hydroxylated α-cristobalite SiO2(101) (single silanols, 4.9 OH/nm²), N atom (in C5H15N2Si; bonded to 2 C and Si; accepting an H bond from O) of the adsorbed product of the step O-H* + SiMe2(NMe2)2 → O-SiMe(NMe2)2* + CH4, adsorbed at an areal density of 0.61/nm² by PBEsol ΔSCF on r²SCAN+rVV10 geometries (remark: not checked against measurements; the product may have lower forms) → N 1s XPS chemical shift vs. N bonded to 2 C and one Si in gas-phase BDMADMS 0.77 eV